Simulation summary

Within PET-OMat-S (machine-learned potential), Eu<sub>3</sub>Zn<sub>6</sub>Al<sub>3</sub>SiGe<sub>2</sub> [C2] is found to have a bulk modulus B of 62 GPa.
Within SCAN0, FrMnSb [P4/nmm] is found to have a computed lowest direct band-gap energy E<sub>dir</sub> of 2.028 eV and a highest spin magnetic moment among all atomic sites of 4.400 Bohr magnetons.
CoNiAgCu [Pmm2] (+1% uniaxial strain along [001], other dimensions held) was studied in PBEsol, where its net magnetization equals 0.50 Bohr magnetons per atom.
Within HSE06, BeCN<sub>2</sub> [I-42d] is found to have an electron effective mass of 0.85 m_0.
LuZrSbO<sub>6</sub> [P312] was studied in SevenNet-l3i5 (machine-learned potential), where its bulk modulus B equals 147 GPa.
Within PBEsol, NaMoTl<sub>2</sub>F<sub>6</sub> [Fm-3m] is found to have an arithmetic mean of the Voigt and Reuss shear moduli of 16.14 GPa, a VRH Young's modulus of 43.60 GPa, a stiffness matrix element C11 of 91.99 GPa, a stiffness matrix element C12 of 26.87 GPa, a stiffness matrix element C44 of 9.67 GPa and a highest spin magnetic moment among all atomic sites of 2.421 Bohr magnetons.
Within PBEsol, Cs<sub>2</sub>CdSnTeSe<sub>3</sub> [Cm] is found to have a computed VBM–CBM gap of 1.45 eV.
Within HSE12, LiAg<sub>2</sub>MoO<sub>3</sub>F<sub>3</sub> [R3] is found to have a computed lowest direct band-gap energy E<sub>dir</sub> of 4.457 eV.
VW<sub>4</sub>Ge<sub>3</sub> [I4/mcm] (-1.5% biaxial strain in the (001) plane) was studied in PBEsol+DMFT, where its long-time d-shell moment in the paramagnet (maximum over sites) equals 0.170 Bohr magnetons, its largest unscreened (instantaneous) d-shell local moment equals 1.844 Bohr magnetons and its mass enhancement m*/m equals 1.075.
Within PBEsol, Ca<sub>3</sub>TaTi<sub>2</sub>O<sub>9</sub> [P-3m1] is found to have an average volume per atom of 11.8 Å^3/atom.
BaPtBiO6 [P312] was studied in LAK, where its near-Fermi-level density of states (DOS, window half-width ≈ 0.2 eV) equals 0.864 states/eV per atom.
CuAlSnSe<sub>4</sub> [I-4] was studied in HSE06, where its average volume per atom equals 25.3 Å^3/atom.
Within r2SCAN, Hg<sub>2</sub>SiSe<sub>4</sub> [I-42m] is found to have an electron effective mass of 0.14 m_0.
Within r2SCAN, Ag6SbPTe6 [R3m] is found to have an orientationally averaged effective hole mass (harmonic average) of 0.316 m_0.
SnPtS<sub>4</sub> [Imma] was studied in SCAN, where its electron effective mass equals 0.45 m_0.
Ni<sub>2</sub>PdCu<sub>6</sub>Sn<sub>3</sub> [Imm2] (at 20 GPa) was studied in r2SCAN, where its near-Fermi-level density of states (DOS, window half-width ≈ 0.4 eV) equals 0.372 states/eV per atom.
Within HISS, SrCaPt<sub>6</sub>In<sub>4</sub> [P6/mmm] is found to have a computed VBM–CBM gap of 0.00 eV.
MnPt<sub>2</sub>Al [Cmmm] was studied in PBEsol (remark: not the ground state), where its bulk modulus B equals 196 GPa.
Within PBEsol+U+SOC, GdCuO2 [R-3m] (remark: doubtful) is found to have an electron effective mass of 0.64 m_0.
Within SCAN+rVV10, Ta<sub>2</sub>W<sub>4</sub>Mo [R-3m] (+2.4% uniaxial strain along [0001]) is found to have a computed VBM–CBM gap of 0.00 eV.
SnPdTe<sub>3</sub>Se [P3m1] was studied in HSE12s, where its near-Fermi-level density of states (DOS, window half-width ≈ 0.2 eV) equals 0.373 states/eV per atom.
Within PET-OMAD-S (machine-learned potential), CuCdHgGaTe4 [I-4] is found to have a bulk modulus B of 47 GPa.
Ru<sub>3</sub>Pt [Imm2] (+1.5% shear strain between [100] and [010]) was studied in r2SCAN, where its mean NN distance equals 2.640 angstrom, its minimum first-shell coordination distance d<sub>min</sub> of Ru equals 2.633 angstrom and its longest Ru–X distance (X = first-shell neighbor) equals 2.735 angstrom.
MoPd<sub>4</sub>Ag [Pmmm] (+2.4% biaxial strain in the (010) plane) was studied in optPBE-vdW, where its computed VBM–CBM gap equals 0.00 eV.
rock-salt ZrN [Fm-3m] was studied in PET-OMat-S (machine-learned potential), where its formation energy equals -1.82 eV/atom. Experiment gives it a formation enthalpy of -365.5 kJ/mol (298 K).
ZrPtSn<sub>2</sub>S<sub>8</sub> [C2/m] was studied in PET-OMAD-S (machine-learned potential), where its bulk modulus B equals 38 GPa.
Within r2SCAN, Au<sub>3</sub>In<sub>2</sub> [P-3m1] is found to have a near-Fermi-level density of states (DOS, window half-width ≈ 0.2 eV) of 0.265 states/eV per atom.
Within PBEsol, W2GaC [R3m] is found to have a bulk modulus B of 217 GPa.
B2CO [I-42d] was studied in AM05, where its computed lowest direct band-gap energy E<sub>dir</sub> equals 3.556 eV.
Ba<sub>2</sub>RuFeO<sub>6</sub> [Fm-3m] was studied in PET-OMat-S (machine-learned potential) (remark: without LO-TO splitting), where its highest optical phonon frequency at Γ equals 673 cm-1.
RuNi5Cu2 [P-6m2] (at 2.5 GPa) was studied in PBEsol, where its net magnetization equals 0.39 Bohr magnetons per atom.
Within PBEsol, LaAlSiO [P6<sub>3</sub>mc] is found to have a computed lowest direct band-gap energy E<sub>dir</sub> of 0.927 eV.